First-principles data

Formula; Space group; Method; Remark; Mixing energy relative to Sr₂Ca₃Ir₂ and Sr₂Ca₃Pd₂ in the C2/m structure [meV/atom]
Sr-Ca-Pd-Ir compound Sr₄Ca₆Pd₃Ir; No. 1; HSE06; doubtful: it includes the strain energy of another functional's geometry; -11.59